DFT results

Calculations on tin-119 Mössbauer spectra of V12AlSn3 in Pmmm, #47 with r2SCAN yield a mean isomer shift δ with respect to CaSnO3 or SnO2 of 1.46 mm/s.
With r2SCAN, we obtain for tin-119 Mössbauer spectra of CoPt12Sn3 in P4/mmm, #123 a mean isomer shift δ with respect to CaSnO3 or SnO2 of 1.42 mm/s.
Calculations on the 119Sn Mössbauer spectrum of Ba2Pd4GaSn3 in P-4m2 with r2SCAN yield a mean isomer shift δ with respect to CaSnO3 or SnO2 of 1.93 mm/s.
Calculations on tin-119 Mössbauer spectra of Sr2Rh4PdSn3 in P-4m2, #115 with r2SCAN yield a mean isomer shift δ with respect to CaSnO3 or SnO2 of 1.75 mm/s.
Calculations on tin-119 Mössbauer spectra of Cs3ZnSn4 in Pmmn, #59 with r2SCAN yield a mean isomer shift δ with respect to CaSnO3 or SnO2 of 2.32 mm/s.
Calculations on tin-119 Mössbauer spectra of Ni2PdSn4 in R-3m, #166 with r2SCAN yield a mean isomer shift δ with respect to CaSnO3 or SnO2 of 1.90 mm/s.
Calculations on tin-119 Mössbauer spectra of Y7Sn3C2 in I4/mmm, #139 with r2SCAN yield a mean isomer shift δ with respect to CaSnO3 or SnO2 of 1.71 mm/s.
Calculations on tin-119 Mössbauer spectra of MgNbNi2Sn2 in R3m, #160 with r2SCAN yield a mean isomer shift δ with respect to CaSnO3 or SnO2 of 1.58 mm/s.
Calculations on tin-119 Mössbauer spectra of VNi15Sn4 in P4/mmm, #123 with r2SCAN yield a mean isomer shift δ with respect to CaSnO3 or SnO2 of 1.38 mm/s.
Calculations on tin-119 Mössbauer spectra of YPd2Sn2 in P4/nmm, #129 with r2SCAN yield a mean isomer shift δ with respect to CaSnO3 or SnO2 of 1.64 mm/s.
With r2SCAN, we obtain for tin-119 Mössbauer spectra of Ce3Sn5 in Cmcm, #63 a mean isomer shift δ with respect to CaSnO3 or SnO2 of 2.12 mm/s.
Calculations on tin-119 Mössbauer spectra of Sn2GeS4 in P21/c, #14 with r2SCAN+rVV10 yield a mean isomer shift δ with respect to CaSnO3 or SnO2 of 3.58 mm/s.
Calculations on tin-119 Mössbauer spectra of Ba2MgPt2Sn3 in Cm, #8 with r2SCAN yield a mean isomer shift δ with respect to CaSnO3 or SnO2 of 1.95 mm/s.
Calculations on tin-119 Mössbauer spectra of La4NiSn3 in Pmm2, #25 with r2SCAN yield a mean isomer shift δ with respect to CaSnO3 or SnO2 of 1.92 mm/s.
With r2SCAN, we obtain for the 119Sn Mössbauer spectrum of Fe3TiSn2(PO4)6 in R3 a mean isomer shift δ with respect to CaSnO3 or SnO2 of 3.38 mm/s.
With r2SCAN, we obtain for the 119Sn Mössbauer spectrum of La2Pt4AlSn3 in P-4m2 a mean isomer shift δ with respect to CaSnO3 or SnO2 of 1.54 mm/s.